Simulation summary

Calculations on orthorhombic SnGe<sub>2</sub>Te<sub>3</sub> [Immm, orthorhombic] with DFT (PBE) yield a formation energy from the elements of -0.14 eV per atom.
Calculations on monoclinic NaHS [P2<sub>1</sub>/m, monoclinic] (+3.6% [001]/[010] shear strain) with GW (G₀W₀@PBE) yield a theoretical band-gap energy of 5.28 eV.